Simulation summary

## nickel silicide NiSi (Pnma, no. 62), self-supporting film (orientation (010), thickness 1.84 nm), thickness: 11 atomic layers, top-side adsorbate: ordered H at 3.5 atoms/nm², temperature: 300 K, transport direction: [001]
PBEsol on rescaled r2SCAN geometries results
remark: not checked against measurements
ballistic conductance per unit width G/W: 8.35 G₀/nm
area-normalized ballistic conductance: 0.353 ×10¹⁵ S/m²
ballistic conductance per unit area relative to bulk: 0.691
electrical conductivity normalized to the bulk value for the same constant relaxation time: 0.399
ballistic conductance normalised by that of the bare film for the same transport direction: 0.765